## a 5-layer stack of MoS2 in AbA BcB CbC AcA CaC stacking, sites lettered from the bottom, anions in capitals
HSE06 on r2SCAN+rVV10 geometries results
remark: not checked against measurements
theoretical energy gap: 1.51 eV

## Al/F co-substituted polar orthorhombic HfO2, Al at 3.12% of the cation sublattice and F at 1.56% of the anion sublattice, zero stress, single Hf31AlO63F SQS, homogeneous polarization switching via the tetragonal phase
HSE06 on r2SCAN+rVV10 geometries results
remark: the tetragonal structure is distorted
theoretical energy gap (at the transition state): 6.30 eV

## monoclinic (P21/c) HfO2 with La on 3.12% of the cation sites and Nb on 3.12% of the cation sites, stress-free, one quasi-random Hf30LaNbO64 cell
HSE06 on r2SCAN+rVV10 geometries results
remark: not checked against measurements
theoretical energy gap (counting any defect levels): 4.52 eV

## a 5-layer stack of BN in Ab Bc Ca Ab Ca stacking, sites lettered from the bottom, anions in capitals
HSE06 on r2SCAN+rVV10 geometries results
remark: not checked against measurements
theoretical energy gap: 5.38 eV

## ZrO2 (polar orthorhombic Pca2₁) doped with Ca on 3.12% of the cation sublattice and charge-balanced by vacancies on 1.56% of O sites, in-plane lattice fixed to the polar phase's (111) plane at 0% biaxial strain, most stable orientation of this phase, one Zr31CaO63 special quasirandom structure
HSE06 on r2SCAN+rVV10 geometries results
remark: not checked against measurements
theoretical energy gap (counting any defect levels): 5.02 eV

## antipolar o-Hf0.5Zr0.5O2 (Pbca) containing 3.12% Ga and 3.12% Sc on a cation basis plus compensating V_O on 1.56% of the O sublattice, 0 GPa, Hf15Zr15GaScO63 quasirandom supercell, single configuration
LDA results
remark: not checked against measurements
theoretical energy gap (counting any defect levels): 3.68 eV

## ZrO2 (polar orthorhombic Pca2₁) doped with Sc on 12.5% of the cation sublattice and charge-balanced by vacancies on 3.12% of O sites, zero stress, single Zr28Sc4O62 SQS, homogeneous polarization switching via the tetragonal phase
HSE06 on r2SCAN+rVV10 geometries results
remark: the polar phase is strongly distorted
theoretical energy gap (at the transition state): 5.35 eV

## P42/nmc-phase ZrO2 with 6.25% Al cation substitution, charge-compensated by vacancies on 1.56% of O sites, plus uncompensated vacancies on another 3.12% of O sites, 0 GPa, Zr30Al2O61 quasirandom supercell, single configuration
LDA results
remark: not checked against measurements
theoretical energy gap (counting any defect levels): 1.02 eV